Computed values

crystal, symmetry, case, theory, remark, static permittivity
InGaP2, P3m1, -, PBEsol, doubtful, 13.4
La2O2Te, I4/mmm, "+2% biaxial strain in the (001) plane, other dimensions held", PBE, doubtful, 36.6